DFT results

1. OH-terminated α-cristobalite SiO$_2$(101) with 4.9 single Si-OH groups per nm², band of the O-H stretch of OH bonded to Si (one mode per cell) at the reacting site after the step Hf-O-H* + TiCl4 → Hf-O-TiCl3* + HCl (earlier: HfCl4 binds at O-H and loses Cl as HCl, then H2O replaces the grafted group's Cl with OH, releasing HCl (three times)), cell area 1.6 nm²: r²SCAN+rVV10 (remark: the product may have lower forms) average length of the bonds undergoing the stretching vibration 0.962 Å, axial component of the bond's Cartesian interatomic force constant 50.0 eV/Å²